{"formula": "Sn3CuCa2", "sg": "Pmm2, orthorhombic", "xc": "DFT-r2SCAN", "principal EFG component Vzz at the Cu site [×10²¹ V/m²]": -3.26, "EFG asymmetry parameter η at the Cu site": 0.97, "abs(CQ) for Cu [MHz]": 17.3, "highest-frequency Cu NQR line [MHz]": 9.91}
{"formula": "FePTe", "sg": "P2_1/c, monoclinic", "xc": "DFT-r2SCAN", "principal EFG component Vzz at the Fe site [×10²¹ V/m²]": 4.02, "EFG asymmetry parameter η at the Fe site": 0.74, "principal EFG component Vzz at the P site [×10²¹ V/m²]": -8.62, "EFG asymmetry parameter η at the P site": 0.85, "principal EFG component Vzz at the Te site [×10²¹ V/m²]": 13.8, "EFG asymmetry parameter η at the Te site": 0.53}
{"formula": "GaNiYb", "sg": "Pnma, orthorhombic", "xc": "DFT-r2SCAN", "principal EFG component Vzz at the Ni site [×10²¹ V/m²]": 3.08, "EFG asymmetry parameter η at the Ni site": 0.38, "abs(CQ) for Ni [MHz]": 12.1, "highest-frequency Ni NQR line [MHz]": 6.18, "principal EFG component Vzz at the Ga site [×10²¹ V/m²]": 3.95, "EFG asymmetry parameter η at the Ga site": 0.69}
{"formula": "AuAg2Pd", "sg": "I4/mmm, tetragonal", "xc": "DFT-r2SCAN", "principal EFG component Vzz at the Pd site [×10²¹ V/m²]": 1.77, "EFG asymmetry parameter η at the Pd site": 0.00, "abs(CQ) for Pd [MHz]": 28.2, "highest-frequency Pd NQR line [MHz]": 8.47, "principal EFG component Vzz at the Ag site [×10²¹ V/m²]": -2.61, "EFG asymmetry parameter η at the Ag site": 0.00}
{"formula": "C13H14CdCl2N2", "sg": "P2/c", "xc": "r2SCAN+rVV10", "principal EFG component Vzz at the N site [×10²¹ V/m²]": -6.02, "EFG asymmetry parameter η at the N site": 0.40, "abs(CQ) for N [MHz]": 2.98, "highest-frequency N NQR line [MHz]": 2.53, "principal EFG component Vzz at the Cd site [×10²¹ V/m²]": -9.68, "EFG asymmetry parameter η at the Cd site": 0.58}
{"formula": "SrNH", "sg": "Pnma", "xc": "DFT-r2SCAN", "principal EFG component Vzz at the Sr site [×10²¹ V/m²]": 4.79, "EFG asymmetry parameter η at the Sr site": 0.13, "abs(CQ) for Sr [MHz]": 35.3, "highest-frequency Sr NQR line [MHz]": 5.88, "principal EFG component Vzz at the N site [×10²¹ V/m²]": 6.37, "EFG asymmetry parameter η at the N site": 0.00}
{"formula": "Ta2RuPtSn2", "sg": "I-42d", "xc": "DFT-r2SCAN", "principal EFG component Vzz at the Ta site [×10²¹ V/m²]": -5.00, "EFG asymmetry parameter η at the Ta site": 0.85, "abs(CQ) for Ta [MHz]": 383, "highest-frequency Ta NQR line [MHz]": 75.7, "principal EFG component Vzz at the Ru site [×10²¹ V/m²]": 1.04, "EFG asymmetry parameter η at the Ru site": 0.00}
{"formula": "SnCuBiSe3", "sg": "P2_1/m, monoclinic", "xc": "r2SCAN+rVV10", "principal EFG component Vzz at the Bi site [×10²¹ V/m²]": 2.68, "EFG asymmetry parameter η at the Bi site": 0.96, "abs(CQ) for Bi [MHz]": 27.4, "highest-frequency Bi NQR line [MHz]": 4.20, "principal EFG component Vzz at the Cu site [×10²¹ V/m²]": 0.90, "EFG asymmetry parameter η at the Cu site": 0.68}
{"formula": "Ga2TeS2", "sg": "I4_1md, tetragonal", "xc": "r2SCAN+rVV10", "principal EFG component Vzz at the S site [×10²¹ V/m²]": -5.57, "EFG asymmetry parameter η at the S site": 0.12, "abs(CQ) for S [MHz]": 9.35, "highest-frequency S NQR line [MHz]": 4.68}
{"formula": "NbAg3I2F6", "sg": "C2/m, monoclinic", "xc": "DFT-r2SCAN", "principal EFG component Vzz at the Nb site [×10²¹ V/m²]": 2.46, "EFG asymmetry parameter η at the Nb site": 0.04, "abs(CQ) for Nb [MHz]": 19.0, "highest-frequency Nb NQR line [MHz]": 3.17, "principal EFG component Vzz at the I site [×10²¹ V/m²]": 20.9, "EFG asymmetry parameter η at the I site": 0.71}
{"formula": "MgSnN", "sg": "C2/m", "xc": "r2SCAN+rVV10", "principal EFG component Vzz at the N site [×10²¹ V/m²]": 3.11, "EFG asymmetry parameter η at the N site": 0.00, "abs(CQ) for N [MHz]": 1.54, "highest-frequency N NQR line [MHz]": 1.15}
{"formula": "CuLuOS", "sg": "P4/nmm, tetragonal", "xc": "DFT-r2SCAN", "principal EFG component Vzz at the S site [×10²¹ V/m²]": -0.066, "EFG asymmetry parameter η at the S site": 0.00, "abs(CQ) for S [MHz]": 0.111, "highest-frequency S NQR line [MHz]": 0.055}